Computed values

LiLa2FeO6 (R-3) (+2.4% biaxial strain in the (0001) plane, other dimensions held) was studied in PBEsol, where its total magnetic moment per atom equals 0.30 μ_B/atom.
rhombohedral YAl2BO6 (R32, rhombohedral) was studied in PBEsol, where its calculated smallest direct gap equals 3.598 eV.
rhombohedral nickel iron oxide (NiFe3O6) (R3, rhombohedral) was studied in CHGNet 0.3.0 (machine-learned potential), where its c44 equals 47.51 GPa, its polycrystalline Poisson's ratio ν (Hill average) equals 0.307, its polycrystalline P-wave velocity equals 5.780 km s⁻¹, its speed of sound (shear waves, polycrystal) equals 3.049 km s⁻¹ and its Debye temperature ΘD from the average sound velocity equals 465.1 K.
orthorhombic titanium platinum silicide (TiPtSi) (Pnma, orthorhombic) was studied in r2SCAN, where its volume equals 14.8 Å3/atom.